indium aluminum phosphide (InAlP₂) (P3m1) by LDA => electron band mass 0.35 m_0
C₂SiTi (P3m1), [0001] axis strained uniaxially by +1% by GGA-PBEsol (remark: doubtful) => electron band mass 0.27 m_0